Calculated properties

At the PET-OMat-S (machine-learned potential) level, CoNiAuAgSn4 (Cm) shows a formation energy of -0.1 eV/atom.